DFT results

Cs₂BrCl₅ (No. 11) | DD-r2SCANH with spin-orbit coupling | minimum direct energy gap less the fundamental gap with the dielectric-dependent hybrid DD-r²SCANH 0.03 eV
LiSr2Be(B2O5)(BO3) (P21/c) | DD-r2SCANH with spin-orbit coupling | minimum direct energy gap less the fundamental gap with the dielectric-dependent hybrid DD-r²SCANH 0.06 eV
Cs2Sb2B2O7 (P-3m1) | DD-r2SCANH with spin-orbit coupling | minimum direct energy gap less the fundamental gap with the dielectric-dependent hybrid DD-r²SCANH 0.31 eV
K₂CuP (No. 63) | DD-r2SCANH with spin-orbit coupling | minimum direct energy gap less the fundamental gap with the dielectric-dependent hybrid DD-r²SCANH 0.09 eV